First-principles data

Compound	Symmetry	Functional	Remark	Result
MgBePb2As4	I-4	r²SCAN	-	second-order elastic constant C44 36.03 GPa; Poisson's ratio ν_H in the Hill approximation 0.282; speed of sound (longitudinal, polycrystalline) 3.889 km/s; S-wave velocity of the polycrystalline material 2.141 km/s; θ_D from the mean sound velocity 239.4 K
SrCu2	I41/amd	PET-MAD-S 1.6 (machine-learned potential)	-	second-order elastic constant C44 24.35 GPa; Poisson's ratio ν_H in the Hill approximation 0.314; speed of sound (longitudinal, polycrystalline) 3.988 km/s; S-wave velocity of the polycrystalline material 2.079 km/s; θ_D from the mean sound velocity 248.1 K
SrMgTiPt2	I-4m2	MACE-MPA-0 (machine-learned potential)	-	second-order elastic constant C44 26.26 GPa; Poisson's ratio ν_H in the Hill approximation 0.345; speed of sound (longitudinal, polycrystalline) 3.539 km/s; S-wave velocity of the polycrystalline material 1.722 km/s; θ_D from the mean sound velocity 206.7 K
In3Ga2As4Sb	R3m	optPBE-vdW	-	second-order elastic constant C44 22.08 GPa; Poisson's ratio ν_H in the Hill approximation 0.268; Vickers hardness predicted by an empirical model 3.829 GPa; speed of sound (longitudinal, polycrystalline) 3.927 km/s; S-wave velocity of the polycrystalline material 2.211 km/s; θ_D from the mean sound velocity 238.4 K
BaMgAu2Sn	I-4m2	SevenNet-0 (machine-learned potential)	-	second-order elastic constant C44 16.04 GPa; Poisson's ratio ν_H in the Hill approximation 0.383; speed of sound (longitudinal, polycrystalline) 2.835 km/s; S-wave velocity of the polycrystalline material 1.237 km/s; θ_D from the mean sound velocity 139.6 K
TiHfAu	P4/nmm	SevenNet-0 (machine-learned potential)	doubtful: it relaxed to a cell whose proportions differ from the given one's by over 8%	second-order elastic constant C44 19.21 GPa; Poisson's ratio ν_H in the Hill approximation 0.471; speed of sound (longitudinal, polycrystalline) 3.356 km/s; S-wave velocity of the polycrystalline material 0.791 km/s; θ_D from the mean sound velocity 101.0 K
HgZn3STe3	R3m	PET-OMAD-S+D3(BJ) (machine-learned potential)	-	second-order elastic constant C44 16.42 GPa; Poisson's ratio ν_H in the Hill approximation 0.342; speed of sound (longitudinal, polycrystalline) 3.546 km/s; S-wave velocity of the polycrystalline material 1.738 km/s; θ_D from the mean sound velocity 195.6 K
Fr2AsIBr4	I4mm	PET-MAD-S 1.6 (machine-learned potential)	-	second-order elastic constant C44 8.25 GPa; Poisson's ratio ν_H in the Hill approximation 0.312; speed of sound (longitudinal, polycrystalline) 2.002 km/s; S-wave velocity of the polycrystalline material 1.047 km/s; θ_D from the mean sound velocity 100.6 K